## La3Y5O12 (P1)
DFT-r2SCAN results
remark: signs depend on the cell's orientation
EO coefficient r21: -0.02 pm/V
EO coefficient r51: -0.01 pm/V
EO coefficient r52: 0.01 pm/V
EO coefficient r63: 0.01 pm/V
EO coefficient r12: -0.01 pm/V
EO coefficient r61: 0.00 pm/V

## Ag3Mg2SbO6 (P3112)
DFT-r2SCAN results
remark: signs depend on the cell's orientation
EO coefficient r22: 0.00 pm/V
EO coefficient r41: 0.00 pm/V

## BaGeB2S6 (P1)
DFT-r2SCAN results
remark: signs depend on the cell's orientation
EO coefficient r22: -3.43 pm/V
EO coefficient r31: 2.25 pm/V
EO coefficient r53: 2.18 pm/V
EO coefficient r11: -2.11 pm/V
EO coefficient r12: 1.62 pm/V
EO coefficient r61: 1.57 pm/V